Simulation summary

Crystal; System; Method; Remark; Ta 4f7/2 core-level binding energy (CLBE, Fermi-level reference, aligned to one measured peak) [eV]
distorted, bare (100) slab of cubic TaN; "surface Ta atom (bonded to 5 N, and to Cl of the adsorbate; 0.6 Å below the adsorbate-free surface's top heavy atom; one of 3 alike) beside intact adsorbed SiCl4, adsorbate coverage of 0.65 per nm²"; RPBE ΔSCF on r2SCAN+rVV10 geometries; "its lab check passed, but had no case like this; the thin slab distorts; the surface is metastable, as it has a lower form; partly dissociated, with a bond stretched by over 18%; the slab is probably too thin, so it may be 0.4 eV off; its calibration, in a metal, may not carry over; at best metastable, as a reacted form is lower"; 23.76